1. In2Al5GaTe4S4 (Cm): HSE06+D3 ΔE_mix vs. P3m1 InGa3Te2S2 and P3m1 InAl3Te2S2 3.181 meV atom⁻¹
2. FeCo4 (No. 166), (0001) slab, slab thickness = 4.0 Å: r²SCAN net spin moment 2.2 μ_B/atom